{"formula": "monoclinic Ba₃Au₂In₄(001)", "sg": "C2/m", "case": "terminated by In over Ba and, on the other side, terminated by Au over In", "xc": "r²SCAN", "mean specific surface energy [J m⁻²]": 0.47, "mean direction-averaged surface stress (tensile positive) [N/m]": -0.2}